First-principles data

## Re substituted at the Ta position in non-crystalline Ru$_{50}$Ta$_{50}$, unweighted average over sites
RPBE on r2SCAN geometries results
remark: the same calculation in r2SCAN missed its lab check; a learned potential made the glass; only 1 site gave a value; sites were chosen for an easy hop of the host's atom
ΔE$_a$ vs Ta self-diffusion, vacancy hop (barrier difference − binding): 0.17 eV

## Au substituted at the Ta position in non-crystalline Ta$_{50}$N$_{32}$O$_{18}$, unweighted average over sites
RPBE on r2SCAN geometries results
remark: not checked against measurements; a learned potential made the glass; only 1 site gave a value; sites were chosen for an easy hop of the host's atom
ΔE$_a$ vs Ta self-diffusion, vacancy hop (barrier difference − binding): 0.19 eV

## Mo substituted at the Ta position in non-crystalline Ta$_{50}$N$_{32}$O$_{18}$, unweighted average over sites
RPBE on r2SCAN geometries results
remark: not checked against measurements; a learned potential made the glass; the electronic state varies in some hops; some hops differ from the host atom's; sites were chosen for an easy hop of the host's atom
ΔE$_a$ vs Ta self-diffusion, vacancy hop (barrier difference − binding): 0.41 eV

## Al substituted at the Ta position in non-crystalline Ir$_{45}$Ta$_{55}$, unweighted average over sites
DFT (r2SCAN) results
remark: this method missed its lab check; a learned potential made the glass; only 2 sites gave a value; sites were chosen for an easy hop of the host's atom
ΔE$_a$ vs Ta self-diffusion, vacancy hop (barrier difference − binding): 0.01 eV